Computed values

## orthorhombic ZnGeN2, beryllium on the zinc site, 1 in 8
GW (G0W0 from r²SCAN) results
calculated widest gap near the Fermi level: 3.489 eV
calculated gap between filled and empty levels: 3.489 eV
measured: undoped ZnGeN2 (orthorhombic, Pna21): band gap = 3.3 eV (direct)

## Zr2I4BrCl (Pm)
rev-vdW-DF2 results
density of states within about 0.4 eV of the Fermi level: 0.600 states/eV per atom
energy of mixing from ZrI2Cl and ZrI2Br in the Amm2 structure: 0.262 meV/atom

## Mg2Rh3Si (Cmmm), neutral Mg vacancy (next to 4 Mg, 8 Rh and 2 Si), 36-atom cell, from the pure elements
PET-OMAD-S (machine-learned potential) results
formation energy: 2.6 eV

## Ca3PdGa3Ge2 (P31m, trigonal), neutral palladium-on-germanium antisite, 54-atom cell
r²SCAN+D3(BJ)-ATM results
density of states within about 0.4 eV of the Fermi level: 0.317 states/eV per atom

## (110)-oriented ScZr3Cu4 surface (P4/mmm, tetragonal), 11.3 Å film
r²SCAN-L results
density of states within about 0.2 eV of the Fermi level: 1.203 states/eV per atom

## Sr5PtAg2 (P-1), Pd substituting for Pt, 1 in 4
HSE06 results
density of states within about 0.4 eV of the Fermi level: 0.515 states/eV per atom

## V2Al (I4/mmm, tetragonal)
GGA-PBEsol results
density of states within about 0.4 eV of the Fermi level: 0.997 states/eV per atom

## (110)-oriented W4Mo5 surface (I4/mmm, tetragonal), 13.3 Å film
r²SCAN results
surface energy: 3.2 J/m2

## K2CdSnS4 (I-4, tetragonal)
LDA results
electron effective mass: 0.31 m_e

## TiTaSi (P31m), As substituting for Si (6-fold site), 1 in 9
GGA-PBEsol results
remark: doubtful: the average over energy may be far from the value at the Fermi level itself, and can even change the other way
density of states within about 0.4 eV of the Fermi level: 0.818 states/eV per atom

## RbGeBr2I (P21/m), neutral I-on-Ge antisite, 30-atom cell
LDA results
calculated widest gap near the Fermi level: 1.046 eV
calculated gap between filled and empty levels: 0.153 eV

## TaNbNi4Cu2 (Pmm2, orthorhombic)
vdW-DF3-opt2 results
remark: doubtful: it includes the strain energy of another functional's geometry
energy of mixing from NbNi2Cu and TaNi2Cu in the Pmmn structure: 0.109 meV/atom